GaBP2 (P-4m2, no. 115) | DFT (PBE) | direction-averaged hole mass m_h (harmonic mean) 0.244 mₑ | VRH shear modulus G 81.58 GPa | polycrystalline Young's modulus (Hill) 195.8 GPa | elastic stiffness constant C11 222.3 GPa | elastic stiffness constant C12 30.12 GPa
Mo2S3Se (P3m1, no. 156), (0001)-plane biaxial strain: +1.5% | PBE+D3(BJ) | direction-averaged hole mass m_h (harmonic mean) 0.691 mₑ | E_strained − E_unstrained 6.060 meV atom⁻¹ | ⟨σ_∥⟩ (tension positive) 3.760 GPa
WMoS2Se2 (P-6m2, no. 187) | r2SCAN+D3(BJ) | direction-averaged hole mass m_h (harmonic mean) 0.771 mₑ | VRH shear modulus G 40.88 GPa | polycrystalline Young's modulus (Hill) 98.93 GPa | elastic stiffness constant C11 220.3 GPa | elastic stiffness constant C12 50.40 GPa
Pb2ZrSnO6 (P4/mmm) | r2SCAN+rVV10 (remark: doubtful) | direction-averaged hole mass m_h (harmonic mean) 1.623 mₑ
tantalum pentoxide (Ta2O5) (Pmmn, no. 59), ε_[001] = +3%, uniaxial | GLLB-SC | direction-averaged hole mass m_h (harmonic mean) 2.743 mₑ
WMo3Se8 (Pmm2, no. 25) | r2SCAN+rVV10 | direction-averaged hole mass m_h (harmonic mean) 0.912 mₑ
SnGeC2 (Cm, no. 8), (001)-plane biaxial strain: +1% | optB88-vdW | direction-averaged hole mass m_h (harmonic mean) 0.368 mₑ
YInGa2Al2P6 (Cm, no. 8) | DFT (PBEsol) | direction-averaged hole mass m_h (harmonic mean) 0.787 mₑ